Simulation summary

DD-RSH-CAM gives an O monovacancy (VO) in CaSi(BO3)2 in R-3 a (2+/0) transition level above the valence band of 5.96 eV, a (2+/0) transition level below the conduction band of 4.30 eV, a (0/1-) acceptor level above the valence band of 8.17 eV, a (0/1-) acceptor level below the conduction band of 2.09 eV, a (1-/2-) double acceptor level above the valence band of 9.03 eV and a (1-/2-) double acceptor level below the conduction band of 1.23 eV.